DFT results

Within r2SCAN+rVV10, substitutional Sn on the W site with an adjacent H adatom in freestanding single-layer 2H-WS2 (remark: the same atoms are lower as another defect; a lower bound, as the guest's own compounds aren't counted; not checked against measurements) is found to have an E_f(q=0) (W-rich, Sn referenced to α-Sn, H referenced to H2 gas) of 5.52 eV and an E_f(q=0) (S-rich, Sn referenced to α-Sn, H referenced to H2 gas) of 2.97 eV.
Within rev-vdW-DF2, SiH3N(CH3)2 adsorbed on the Si-terminated TaSi2(10-12) surface pre-covered by 17.7 Ta nm⁻² (in-plane cell area 1.53 nm²) (remark: an adsorbed state may be short-lived; it may split as it lands; the layer has a lower arrangement that the search missed) is found to have a d(N_ads–Ta_surf), shortest of 2.23 Å, a d(Si_ads–Ta_surf), shortest of 2.61 Å, a d(H_ads–Ta_surf), shortest of 1.91 Å, a d(C–N) in the adsorbate of 1.48 Å, a d(N–Si) in the adsorbate of 1.91 Å and a longest Si-H bond length in the adsorbate of 1.71 Å.
An O atom (in C2CoNO3; bonded to C; one of 2 alike) of the adsorbed product of the step Co(CO)3(NO) → Co(CO)2(NO)* + CO on β-Si3N4(0001) with 6.0 NH2 and 6.0 NH per nm² (coverage 0.67 per nm²) was studied in HSE06 ΔSCF on r2SCAN+rVV10 geometries (remark: its lab check passed, but had no case like this; the product may have lower forms; less sure, as electrons probably drifted into a level that the hole pulls down), where its O 1s core-level binding energy (CLBE, from the surface's pre-adsorption vacuum level, aligned to one measured peak) equals 537.45 eV.
an N vacancy close to the SiO2/GaN interface for the two polar orientations of GaN (5.9 Å deep in GaN, interface 2, N-face (000-1) GaN/SiO2) was studied in HISS (remark: one site in one model; a metastable level in HSE06; the same calculation in HSE06 missed its lab check), where its thermodynamic charge-state transition energy (+2/+1) from the valence band top of GaN equals 0.76 eV.